Computed values

crystal; system; functional; remark; result
aqueous oxidation of the Ge-Ge bond of GeH2(GeH3)-GeH3 (a cluster model of germanium) by H2O2 with HCl; extra explicit H2O: 3, etchant: 1 M and preassociated, oxidation: single-step; ωB97M-V/C-PCM//B3LYP-D4; "this method missed its lab check; probably too high, as this functional overestimates saddles with a long O-O bond"; Gibbs energy of the transition state relative to the separated reactants (2 Ge-O bonds form, Ge-Ge breaks, O-O breaks and H transfer, 25 °C) 161.4 kJ/mol
oxidation of the Ge–Ge bond in the germanium cluster model GeH2(GeH3)–GeH3 by HO2⁻ in aqueous solution; 3 additional explicit water molecules, 1 M etchant, single-step oxidation; ωB97M-V/SMD//B3LYP-D4; "this method missed its lab check; probably too high, as this functional overestimates saddles with a long O-O bond"; Gibbs energy of the transition state relative to the separated reactants (2 Ge-O bonds form, Ge-Ge breaks, O-O breaks and H transfer, 25 °C) 120.7 kJ/mol
aqueous cleavage of the Zn-O bond of Zn(OH)(H2O)2-OSn(OH)3 (a cluster model of an oxide of In, Ga, Zn or Sn, such as IGZO or ITO) by acid hydrolysis with H3O⁺; 3 additional explicit water molecules, 1 M etchant, hydrolysis; PBE0-D3(BJ)/SMD//B3LYP-D4; "this method missed its lab check; includes the metal's uptake of water; the metal may hold too few waters; forms with a further bridge, which can be much lower, were left out"; "G(TS) − ΣG(isolated reactants) for Zn–O bond cleavage at 25 °C -82.9 kJ/mol; free energy of the product complex with respect to the isolated reactants at 25 °C -94.5 kJ/mol"
cleavage of the Si–Cl bond in the Si(SiH3)3–Cl cluster model of halogen-etched silicon by OH⁻ in aqueous solution; 1 M etchant, +3 explicit H2O, direct reaction, no adduct formed; ωB97M-V/SMD//B3LYP-D4; "this method missed its lab check; in ωB97M-V/SMD it lies below a neighboring minimum, so is no barrier from that side"; Gibbs free energy of the transition state (Si–O formation, Si–Cl cleavage, 2 H transfers) relative to the separated reactants at 25 °C 34.1 kJ/mol
Zr–O bond scission in aqueous Zr(OH)3-OZr(OH)3, a molecular model of ZrO2, by H2O with the aid of NH3; 3 additional explicit water molecules, 1 M etchant, hydrolysis; ωB97M-V/SMD//B3LYP-D4; "this method missed its lab check; in ωB97M-V/SMD it lies below a neighboring minimum, so is no barrier from that side; includes the metal's uptake of water; the metal may hold too few waters; forms with a further bridge, which can be much lower, were left out"; G(TS) − ΣG(isolated reactants) for Zr–O bond cleavage at 25 °C -18.6 kJ/mol
aqueous cleavage of the Hf-O bond of HfF3-OSi(OH)3 (a cluster model of a silicate of Hf) by water; model with 3 extra explicit waters, bond hydrolysis in pure water; ωB97M-V/SMD//B3LYP-D4; "this method missed its lab check; no saddle was found, so a constrained structure stands in for it; includes the metal's uptake of water; the metal may hold too few waters; forms with a further bridge, which can be much lower, were left out"; G(TS) − ΣG(isolated reactants) for Hf–O bond cleavage at 25 °C -22.1 kJ/mol
wet-chemical oxidation of the Ge-H bond in GeH(GeH3)2-H (cluster model for Ge) with an aqueous H2O2 solution; 1 further explicit water, etchant at 1 mol/L, one-step oxidation; ωB97M-V/SMD//B3LYP-D4; "this method missed its lab check; probably too high, as this functional overestimates saddles with a long O-O bond"; ΔG‡ relative to separated reactants (Ge-O and H-O forming, Ge-H and O-O breaking, 25 °C) 163.4 kJ/mol
the aqueous cleavage of the Si-Cl bond of Si(SiH3)3-Cl (a cluster model of silicon after a halogen's etch) by HF2⁻; 3 further explicit waters, etchant at 1 mol/L, direct path with no adduct; PBE0-D3(BJ)/SMD//B3LYP-D4; "this method missed its lab check; no saddle was found, so a constrained structure stands in for it"; relative free energy of the TS (Si-F formation and Si-Cl cleavage, separated reactants = 0, 25 °C) 61.6 kJ/mol
Ge–H bond oxidation in Ge(GeH3)2(OH)-H (Ge cluster model) by aqueous HO2⁻; 3 additional explicit water molecules, 1 M etchant, single-step oxidation; ωB97M-V/C-PCM//B3LYP-D4; "this method missed its lab check; probably too high, as this functional overestimates saddles with a long O-O bond"; activation free energy ΔG‡ with respect to the isolated reactants for Ge–H/O–O cleavage and Ge–O/H–O formation with 2 H transferred at 25 °C 133.5 kJ/mol
the aqueous cleavage of the Ge-Si bond of Ge(SiH3)2(OH)-SiH3 (a cluster model of SiGe) by HF2⁻; 3 further explicit waters, etchant at 1 mol/L, direct path with no adduct; ωB97M-V/SMD//B3LYP-D4; "this method missed its lab check; a structure keeps a stray imaginary mode"; Gibbs free energy of the transition state (Ge–F formation, Ge–Si cleavage, 2 H transfers) relative to the separated reactants at 25 °C 147.4 kJ/mol
cleavage of the Si–Cl bond in the SiH2(SiH3)–Cl cluster model of halogen-etched silicon by OH⁻ in aqueous solution; 1 M etchant, +3 explicit H2O, direct reaction, no adduct formed; PBE0-D3(BJ)/SMD//B3LYP-D4; "this method missed its lab check; no saddle was found, so a constrained structure stands in for it; in ωB97M-V/SMD it lies below a neighboring minimum, so is no barrier from that side"; ΔGTS vs. isolated reactants (Si–O formation + Si–Cl scission + H transfer, T = 25 °C) 30.0 kJ/mol
neutral Sn–O bond hydrolysis in Sn(OH)3–OSn(OH)3 (SnO2 cluster model) in water; model with 2 extra explicit waters, bond hydrolysis in pure water; ωB97M-V/C-PCM//B3LYP-D4; "this method missed its lab check; in ωB97M-V/SMD it lies below a neighboring minimum, so is no barrier from that side; includes the metal's uptake of water; the metal may hold too few waters; forms with a further bridge, which can be much lower, were left out"; G(TS) − ΣG(isolated reactants) for Sn–O bond cleavage at 25 °C -36.2 kJ/mol
the aqueous cleavage of the Si-Br bond of Si(SiH3)3-Br (a cluster model of silicon after a halogen's etch) by water (helped by NH3); 3 further explicit waters, etchant at 1 mol/L, direct path with no adduct; ωB97M-V/SMD//B3LYP-D4; "this method missed its lab check; no saddle was found, so a constrained structure stands in for it"; ΔGTS vs. isolated reactants (Si–O formation + Si–Br scission + H transfer, T = 25 °C) 29.7 kJ/mol
aqueous Si-F hydrolysis on post-halogen-etch Si (Si(SiH3)3-F cluster) with H3O⁺ as the acid; 1 M etchant, +3 explicit H2O, direct reaction, no adduct formed; ωB97M-V/SMD//B3LYP-D4; "this method missed its lab check; no saddle was found, so a constrained structure stands in for it; a structure keeps a stray imaginary mode; probably too high, as the hydronium must stay beside the bond"; Gibbs free energy of the transition state (Si–O formation, Si–F cleavage, 2 H transfers) relative to the separated reactants at 25 °C 91.2 kJ/mol
breaking of the silicon–silicon bond in SiH2(SiH3)-SiH3 (a molecular model of silicon) by HF together with HCl in water; 3 additional explicit water molecules, 1 M preassociated etchant, direct pathway without adduct formation; DLPNO-CCSD(T)/CBS//B3LYP-D4 plus ωB97M-V/SMD solvation; this method missed its lab check; "Gibbs energy at 25 °C of the activated complex (forming Si···F, breaking Si···Si, transfer of 3 H) minus that of the isolated reactants 143.9 kJ/mol; free energy of the product complex with respect to the isolated reactants at 25 °C -54.7 kJ/mol"
the aqueous oxidation of the Ge-H bond of GeH(GeH3)2-H (a cluster model of germanium) by HO2⁻; 6 further explicit waters, etchant at 1 mol/L, one-step oxidation; ωB97M-V/SMD//B3LYP-D4; "this method missed its lab check; probably too high, as this functional overestimates saddles with a long O-O bond"; ΔG‡ relative to separated reactants (Ge-O and H-O forming, Ge-H and O-O breaking, 25 °C) 131.3 kJ/mol
aqueous oxidation of the Si-H bond of SiH(SiH3)2-H (a cluster model of silicon) by H2O2 with HCl; extra explicit H2O: 3, etchant: 1 M and preassociated, oxidation: single-step; ωB97M-V/C-PCM//B3LYP-D4; "this method missed its lab check; probably too high, as this functional overestimates saddles with a long O-O bond"; Gibbs energy of the transition state relative to the separated reactants (Si-O forms, H-O forms, Si-H breaks, O-O breaks and H transfer, 25 °C) 139.6 kJ/mol
the aqueous oxidation of the Ge-Ge bond of Ge(GeH3)2(OH)-GeH3 (a cluster model of germanium) by H2O2; 3 further explicit waters, etchant at 1 mol/L, one-step oxidation; ωB97M-V/C-PCM//B3LYP-D4; "this method missed its lab check; probably too high, as this functional overestimates saddles with a long O-O bond"; Gibbs energy of the transition state relative to the separated reactants (2 Ge-O bonds form, Ge-Ge breaks, O-O breaks and 2 H transfers, 25 °C) 157.2 kJ/mol
H2O2 oxidation of the Ge–Ge linkage of GeH2(GeH3)-GeH3 (a molecular model of germanium) in water; 3 additional explicit water molecules, 1 M etchant, single-step oxidation; ωB97M-V/SMD//B3LYP-D4; "this method missed its lab check; probably too high, as this functional overestimates saddles with a long O-O bond"; Gibbs energy of the transition state relative to the separated reactants (2 Ge-O bonds form, Ge-Ge breaks, O-O breaks and 4 H transfers, 25 °C) 179.5 kJ/mol
H3PO4-induced Si–O bond scission in Si(CH3)2(OH)–OSi(OH)3 (low-k OSG cluster model) in water; 1 M etchant, +3 explicit H2O, direct reaction, no adduct formed; r²SCAN-D4/SMD//B3LYP-D4; this method missed its lab check; "transition-state free energy relative to infinitely separated reactants at 25 °C (new Si–O bond forms as old Si–O bond breaks, with 2 H transfers) 89.8 kJ/mol; free energy of the product complex with respect to the isolated reactants at 25 °C 8.1 kJ/mol"
cleavage of the silicon–chlorine bond by aqueous F⁻ on a halogen-etched silicon surface modeled as a Si(SiH3)3–Cl cluster; no further explicit waters, etchant at 1 mol/L, direct path with no adduct; r²SCAN-D4/SMD//B3LYP-D4; "this method missed its lab check; no saddle was found, so a constrained structure stands in for it; with so few waters the separated reactants lie too high, so the etchant seems too reactive"; relative free energy of the TS (Si-F formation and Si-Cl cleavage, separated reactants = 0, 25 °C) 17.2 kJ/mol
the aqueous oxidation of the Si-H bond of SiH(SiH3)2-H (a cluster model of silicon) by Br2; 3 further explicit waters, etchant at 1 mol/L, one-step oxidation; ωB97M-V/SMD//B3LYP-D4; "this method missed its lab check; no saddle was found, so a constrained structure stands in for it"; Gibbs energy of the transition state relative to the separated reactants (Si-O forms, H-Br forms, Si-H breaks, Br-Br breaks and H transfer, 25 °C) 42.7 kJ/mol
the aqueous oxidation of the Ge-Ge bond of GeH(GeH3)(SiH3)-GeH3 (a cluster model of SiGe) by HO2⁻; 3 further explicit waters, etchant at 1 mol/L, one-step oxidation; ωB97M-V/C-PCM//B3LYP-D4; "this method missed its lab check; probably too high, as this functional overestimates saddles with a long O-O bond"; Gibbs energy of the transition state relative to the separated reactants (2 Ge-O bonds form, Ge-Ge breaks and O-O breaks, 25 °C) 116.7 kJ/mol
H3O⁺-mediated Mo–O bond hydrolysis in MoO2(OH)–OMoO2OH (MoO3 cluster model) in aqueous solution; 3 additional explicit water molecules, 1 M etchant, hydrolysis; r²SCAN-D4/SMD//B3LYP-D4; "this method missed its lab check; in ωB97M-V/SMD it lies below a neighboring minimum, so is no barrier from that side; probably too high, as the hydronium must stay beside the bond; includes the metal's uptake of water; the metal may hold too few waters; forms with a further bridge, which can be much lower, were left out"; G(TS) − ΣG(isolated reactants) for Mo–O bond cleavage at 25 °C 47.7 kJ/mol